First-principles data

Ba₃SnS₄ in Pmm2; SevenNet-0 (machine-learned potential); lowest q = 0 optical phonon frequency ν_opt (minus sign if imaginary) 34.23 cm^-1
NiAl₂ in Fm3̄m; PBEsol; lowest q = 0 optical phonon frequency ν_opt (minus sign if imaginary) 278.6 cm^-1
Fe₂PtB₂ in P4/mbm; PBEsol; lowest q = 0 optical phonon frequency ν_opt (minus sign if imaginary) 21.99 cm^-1
C₉H₈INO₂S in P1̄; PET-MAD-S 1.6+D3(BJ) (machine-learned potential); lowest q = 0 optical phonon frequency ν_opt (minus sign if imaginary) 35.83 cm^-1
AlGeSb in P-3m1; PET-MAD-S 1.6 (machine-learned potential); lowest q = 0 optical phonon frequency ν_opt (minus sign if imaginary) 44.77 cm^-1
orthorhombic BaTiO₃; r2SCAN+D3(BJ)-ATM; lowest q = 0 optical phonon frequency ν_opt (minus sign if imaginary) -78.81 cm^-1; mean clamped-ion dielectric constant 5.371; directionally averaged long-wavelength refractive index 2.318 [lab value: refractive index = 2.395 (orthorhombic, at 589 nm, least principal value); BaTiO3 (P4mm): electronic permittivity = 5.8 (square of refractive index)]
U₂RhC₂ in I4/mmm; PBEsol; lowest q = 0 optical phonon frequency ν_opt (minus sign if imaginary) 94.98 cm^-1
kotulskite (PdTe), shear strain of +2.25% between the [11̄00] and [0001] directions; r²SCAN; lowest q = 0 optical phonon frequency ν_opt (minus sign if imaginary) 73.00 cm^-1
C₆H₄F₄Cl₂N₂ in P1̄; rVV10; lowest q = 0 optical phonon frequency ν_opt (minus sign if imaginary) 38.70 cm^-1
SiH₈ in I4̄m2, at a pressure of 0.5 GPa; rev-vdW-DF2; lowest q = 0 optical phonon frequency ν_opt (minus sign if imaginary) 77.18 cm^-1
K₂AgLaCl₆ in Fm3̄m; PBEsol; lowest q = 0 optical phonon frequency ν_opt (minus sign if imaginary) -64.41 cm^-1; mean clamped-ion dielectric constant 3.071; directionally averaged long-wavelength refractive index 1.752; optical anisotropy Δn (n_e − n_o) 0.000
TiNb₃Co₂Si₄ in C2; PBEsol; lowest q = 0 optical phonon frequency ν_opt (minus sign if imaginary) 128.0 cm^-1
ScNi₂ in Fd3̄m; PET-MAD-S 1.6 (machine-learned potential); lowest q = 0 optical phonon frequency ν_opt (minus sign if imaginary) 122.6 cm^-1
LiHg₂InS₄ in Pmn2₁; MACE-MPA-0+D3(BJ) (machine-learned potential); lowest q = 0 optical phonon frequency ν_opt (minus sign if imaginary) 22.26 cm^-1
C₁₀H₂F₄O₂Se in P1̄; rVV10; lowest q = 0 optical phonon frequency ν_opt (minus sign if imaginary) 45.04 cm^-1
NaGaS₂ in I4̄2d; PBEsol; lowest q = 0 optical phonon frequency ν_opt (minus sign if imaginary) 87.51 cm^-1
HfTa₂Cu₃Zn₆ in Cmm2; PBEsol; lowest q = 0 optical phonon frequency ν_opt (minus sign if imaginary) 67.66 cm^-1
HfFeAuSi2 in I-4m2; PET-OMat-S (machine-learned potential); lowest q = 0 optical phonon frequency ν_opt (minus sign if imaginary) 52.82 cm^-1
Ni₅Ge₂Si₃ in P2/m; MACE-MPA-0 (machine-learned potential); lowest q = 0 optical phonon frequency ν_opt (minus sign if imaginary) -49.93 cm^-1
Au4Zn4Ge in I4/mmm; MACE-MPA-0 (machine-learned potential); lowest q = 0 optical phonon frequency ν_opt (minus sign if imaginary) -36.82 cm^-1
TiMoGe2Si2 in F222; PBEsol; lowest q = 0 optical phonon frequency ν_opt (minus sign if imaginary) 120.8 cm^-1
TiSiC₂ in P6₃mc; MACE-MPA-0 (machine-learned potential); lowest q = 0 optical phonon frequency ν_opt (minus sign if imaginary) 115.8 cm^-1
Cd₄ZnS₃Te₂ in Cm; MACE-MPA-0 (machine-learned potential); lowest q = 0 optical phonon frequency ν_opt (minus sign if imaginary) 39.75 cm^-1
CHN in I4mm, at a pressure of 4 GPa; optB88-vdW; lowest q = 0 optical phonon frequency ν_opt (minus sign if imaginary) 294.1 cm^-1